{"compound": "CoPtW6", "space_group": "Pm-3", "system": "at the lattice parameters of W6PtAl", "method": "GGA-PBEsol", "mean nearest-neighbour (NN) spacing [Å]": 2.533, "average distance from the Co site to its 12 nearest neighbors [Å]": 2.771}
{"compound": "AlCuCoTi", "space_group": "Pmmm", "system": "at the lattice parameters of TiCoPtAl", "method": "GGA-PBE", "mean nearest-neighbour (NN) spacing [Å]": 2.623, "average distance from the Cu site to its 12 nearest neighbors [Å]": 2.728}
{"compound": "SnAl3IrMn3", "space_group": "P-6m2", "system": "biaxially strained by -2.4% in the (0001) plane, cell otherwise fixed", "method": "GGA-PBE", "mean nearest-neighbour (NN) spacing [Å]": 2.601, "distance from iridium to the closest atom in its first coordination shell [Å]": 2.628, "d_max from Ir to its first coordination shell [Å]": 2.738}
{"compound": "InGaTeSe", "space_group": "Ima2", "system": "+2% uniaxial strain along [100], other dimensions held", "method": "r²SCAN", "mean nearest-neighbour (NN) spacing [Å]": 2.718, "distance from indium to the closest atom in its first coordination shell [Å]": 3.326, "d_max from In to its first coordination shell [Å]": 3.618}